Computed values

* Ge1 Te2 Zn1 (R3m, rhombohedral): rev-vdW-DF2 (remark: without LO-TO splitting) highest Γ-point phonon frequency 178 cm-1